[rev-vdW-DF2] TaMo3S8 (Pmm2, no. 25), Br-on-S substitution (Br_{S}) (site 1 of 4), 1 in 16: substitution energy = 0.09 eV
[DFT-PBEsol] trisodium vanadate (I-42m, no. 121): a = 4.993 Å, cell length c = 9.496 Å, D_calc = 2.580 g/cm^3, average nearest-neighbor distance ⟨d_NN⟩ = 1.935 Å, smallest interatomic separation = 1.718 Å [measured: Na3VO4 (cubic): density 2.722 g/cm³]
[DFT-PBE] barium hydride chloride, (100)-cut slab, about 9 Å thick, with Pb for the outermost Ba: computed energy band gap = 2.23 eV
[DFT-PBEsol] ScIn3Ga2N6 (Cm): reciprocal of the direction-averaged inverse hole effective mass = 0.352 mₑ
[DFT-PBE] Sc2InAl2N5 (R3m, no. 160), neutral Sc antisite on the In site (Sc_{In}), 40-atom cell: average displacement of first-nearest-neighbor atoms away from the defect site = -0.039 Å, maximum host-atom displacement Δr_max = 0.055 Å
[vdW-DF-C09] InGaNSb (P3m1, no. 156), (11-20) surface, 5.8 Å film (remark: doubtful: it includes the strain energy of another functional's geometry): γ_surf = 0.54 J/m2
[DFT-PBEsol] O1-lithium titanium disulfide, As-on-S substitution (As_{S}), 5.56% As: density of states within about 0.4 eV of the Fermi energy = 0.433 states/eV per atom
[PET-MAD-S 1.6 (machine-learned potential)] rock-salt titanium monocarbide, (001) surface, 10.7 Å film: γ_surf = 1.99 J/m2 [measured: TiC (Fm-3m): mean surface energy 1.19 J/m² (polycrystal)]
[DFT-PBE] TaNbC2 (C2/m, no. 12), (010) surface, 9.5 Å film: average nearest-neighbor distance ⟨d_NN⟩ = 2.169 Å, extent of the slab's atomic coordinates along the surface normal = 7.936 Å, smallest interatomic separation = 2.089 Å
[DFT (LDA)] ZrMo3Te8 (Pm, no. 6), Fe-on-Mo substitution (Fe_{Mo}) (site 2 of 3), 1 in 6 (remark: doubtful: it includes the strain energy of another functional's geometry): substitution energy = 1.16 eV
[DFT-PBEsol] orthorhombic InS (Pnnm), (010) surface, 21.4 Å film: work function φ = 4.38 eV
[PBE+D3(BJ)] magnesite (magnesium carbonate) (R-3c, no. 167), neutral Mg vacancy (V_{Mg}), 40-atom cell, from the pure elements (remark: doubtful: it includes the strain energy of another functional's geometry): E_f = 9.32 eV
[DFT-PBE] InScO3 (C2/m), (001) surface, 19.7 Å film: computed energy band gap = 2.83 eV
[DFT-PBEsol] W3Mo2N5 (Cm), neutral B interstitial, 30-atom cell: density of states within about 0.4 eV of the Fermi energy = 0.405 states/eV per atom
[DFT-PBEsol] HfZrTiSiO8 (Imm2, no. 44): bulk modulus B_0 = 225 GPa
[BLYP] Sc2InN3 (I4/mmm, no. 139), neutral O interstitial (O_{i}), 30-atom cell, from the pure elements (remark: doubtful: it includes the strain energy of another functional's geometry): E_f = 1.09 eV